DFT results

## m-ZrO2, Cl replacing O neighboring Ta replacing Zr, charge +1, spin 1/2, on the O site with 3 Zr at a mean 2.09 Å, about C1 symmetry, nucleus: Zr with 7 O at 2.04 to 2.32 Å, 4.0 Å from the atom with the most spin
DD-PBE0 on HSE06 geometries results
remark: not checked against measurements
⁹¹Zr nuclear quadrupole coupling constant (NQCC): -23.3 MHz